Zr5Co4Ni (P4/mmm), double counting: fixed, kelvin: 600 by r2SCAN+DMFT at 600 K with a fixed double counting, paramagnetic → paramagnet's gap by DMFT 0.0 eV
iron(II) oxide (C2/c, #15), double counting: following, kelvin: 600 by PBEsol+DMFT at 600 K, paramagnetic → paramagnet's gap by DMFT 2.3 eV, paramagnet's largest lasting local moment along one axis by DMFT 3.85 μB, largest instantaneous local moment along one axis by DMFT 3.87 μB
beta-FeB (Pnma), double counting: fixed, kelvin: 600 by r2SCAN+DMFT at 600 K with a fixed double counting, paramagnetic → paramagnet's gap by DMFT 0.0 eV, paramagnet's largest lasting local moment along one axis by DMFT 0.79 μB [expt.: FeB (Pnma): band gap 0 eV (a metal, no gap)]
monoclinic Cr3S4, double counting: fixed, kelvin: 600 by r2SCAN+DMFT at 600 K with a fixed double counting, paramagnetic → paramagnet's gap by DMFT 0.0 eV, largest instantaneous local moment along one axis by DMFT 3.64 μB
MnNi2 (I4_1/amd, #141), double counting: fixed, kelvin: 1000 by r2SCAN+DMFT at 1000 K with a fixed double counting, paramagnetic → paramagnet's gap by DMFT 0.0 eV, paramagnet's largest lasting local moment along one axis by DMFT 3.36 μB, largest instantaneous local moment along one axis by DMFT 3.56 μB
Nb3VTe8 (P-6m2, #187), double counting: fixed, kelvin: 600 by r2SCAN+DMFT at 600 K with a fixed double counting, paramagnetic → paramagnet's gap by DMFT 0.0 eV, mass enhancement by DMFT 1.41, electronic heat capacity coefficient γ by DMFT, per formula unit 49.4 mJ/(mol K²), paramagnet's largest lasting local moment along one axis by DMFT 0.83 μB, largest instantaneous local moment along one axis by DMFT 1.99 μB
MnFeAl4 (P4/mmm, #123), double counting: fixed, kelvin: 600 by r2SCAN+DMFT at 600 K with a fixed double counting, paramagnetic → paramagnet's gap by DMFT 0.0 eV, largest instantaneous local moment along one axis by DMFT 2.16 μB
MnGa2 (P4/mmm), double counting: fixed, kelvin: 600 by r2SCAN+DMFT at 600 K with a fixed double counting, paramagnetic → paramagnet's gap by DMFT 0.0 eV
FeSb2O6 (P4_2/mnm, #136), double counting: following, kelvin: 600 by PBEsol+DMFT at 600 K, paramagnetic → paramagnet's gap by DMFT 0.3 eV, paramagnet's largest lasting local moment along one axis by DMFT 3.83 μB, largest instantaneous local moment along one axis by DMFT 3.86 μB
In2Ir2O7 (Fd-3m, #227), double counting: following, kelvin: 600 by r2SCAN+DMFT at 600 K, paramagnetic → paramagnet's gap by DMFT 0.0 eV
Sr2FeIrO6 (P-1, #2), double counting: following, kelvin: 600 by PBEsol+DMFT at 600 K, paramagnetic → paramagnet's gap by DMFT 0.0 eV, paramagnet's largest lasting local moment along one axis by DMFT 4.56 μB, largest instantaneous local moment along one axis by DMFT 4.61 μB
MnCo3B4 (Pm), double counting: fixed, kelvin: 600 by r2SCAN+DMFT at 600 K with a fixed double counting, paramagnetic → paramagnet's gap by DMFT 0.0 eV
Fe5Ga2Si (I4/mmm, #139), double counting: fixed, kelvin: 600 by r2SCAN+DMFT at 600 K with a fixed double counting, paramagnetic → paramagnet's gap by DMFT 0.0 eV
Mn3Fe (Pmmm, #47), double counting: fixed, kelvin: 600 by r2SCAN+DMFT at 600 K with a fixed double counting, paramagnetic → paramagnet's gap by DMFT 0.0 eV, paramagnet's largest lasting local moment along one axis by DMFT 2.59 μB, largest instantaneous local moment along one axis by DMFT 3.09 μB
D03 Fe3Co (Fm-3m), double counting: fixed, kelvin: 600 by r2SCAN+DMFT at 600 K with a fixed double counting, paramagnetic → paramagnet's gap by DMFT 0.0 eV, paramagnet's largest lasting local moment along one axis by DMFT 2.06 μB, largest instantaneous local moment along one axis by DMFT 2.47 μB
Fe2Co3 (I4/mmm, #139), double counting: fixed, kelvin: 600 by r2SCAN+DMFT at 600 K with a fixed double counting, paramagnetic → paramagnet's gap by DMFT 0.0 eV, paramagnet's largest lasting local moment along one axis by DMFT 2.30 μB, largest instantaneous local moment along one axis by DMFT 2.61 μB